cuspidine-type La4Ga2O9 was studied in HSE06, where its calculated band gap equals 5.3 eV. TlBaCaY(C2O4)4·8H2O in I-4, #82 was studied in HSE06, where its calculated band gap equals 4.5 eV. BaAc9Ge2Se8 in P4/nmm, #129 was studied in r2SCAN, where its calculated band gap equals 0.0 eV. Within HSE06, ordered Mg1.25Cd0.75HfO4 in C2, #5 is found to have a calculated band gap of 4.8 eV. ZnAl2O4 spinel in Fd-3m, #227 was studied in DD-RSH-CAM with spin-orbit coupling, where its calculated band gap equals 7.9 eV. Within r2SCAN, MgPdAu6 in Fmmm, #69 is found to have a calculated band gap of 0.0 eV. LaSiTe3 in P21/c was studied in HSE06, where its calculated band gap equals 2.0 eV. MgMn6Si6 in P6/mmm, #191 was studied in r2SCAN, where its calculated band gap equals 0.0 eV.